Simulation summary

| Compound | Space group | System | Functional | Remark | Surface formation energy [J m⁻²] |
|---|---|---|---|---|---|
| Cd3Zn2Te5 | Cm | (010) surface, 8.9 Å film | r2SCAN+rVV10 | doubtful: it includes the strain energy of another functional's geometry | 0.37 |